First-principles data

compound  symmetry  case  theory  remark  result
adsorbate-free (111) surface of CoSi2 with Si/Co/Si as its top three atomic layers  -  O atom (bonded to C, and to Si of the surface) of intact adsorbed HCOOH, at a coverage of 0.91/nm²  r²SCAN+rVV10  at best metastable, as a reacted form is lower  length of the O–C bond 1.25 Å; oxygen–silicon bond distance to the surface 1.84 Å; z − z(top heavy atom of the adsorbate-free surface) 1.7 Å
Si nitride Si-N bond cleavage by HF2⁻ (Si(NH2)2(OH)-NHSiH3 cluster, aqueous phase)  -  3 additional explicit H₂O, etchant at 1 mol L⁻¹, associative reaction path  DLPNO-CCSD(T)/CBS//B3LYP-D4 plus ωB97M-V/SMD solvation  this method missed its lab check  Gibbs energy change ΔG for forming the prereaction complex from the separated reactants at 25 °C 23.8 kJ mol⁻¹; Gibbs energy of activation Δ‡G for TS1 measured from the isolated reactants (formation of the Si-F bond, 25 °C) 45.5 kJ mol⁻¹; G_rel of the 1st intermediate (adduct, T = 25 °C, referenced to separated reactants) -34.8 kJ mol⁻¹; free energy of intermediate 2 (an adduct) with respect to the isolated reactants at 25 °C 52.9 kJ mol⁻¹; Int3 adduct free energy vs. free reactants (25 °C) 11.7 kJ mol⁻¹; Gibbs energy ΔG of the post-reactive complex relative to the reactants at infinite separation (25 °C) -44.6 kJ mol⁻¹
gaseous AlMe(hfac)  -  name: (hexafluoroacetylacetonato)(methyl)aluminium  ωB97M-V//ωB97X-D3(BJ)  -  carbon 2p content of the orbital vacated by vertical electron removal 69 %; oxygen 2p content of the orbital vacated by vertical electron removal 21 %; fluorine 2p content of the orbital vacated by vertical electron removal 5 %; fraction of the vertically ionized orbital outside the occupied free-atom shells 4 %; root-mean-square (RMS) radius of the orbital from which the electron is removed in vertical ionization 1.9 Å
bulk HfF4  C2/c  etch reaction HfF4(s) + iPrOH(g) → HfF3(OiPr)(g) + HF(g)  RPBE//r²SCAN+rVV10  only r2SCAN+rVV10 has a lab check's verdict  overall reaction energy per removed atom 0.89 eV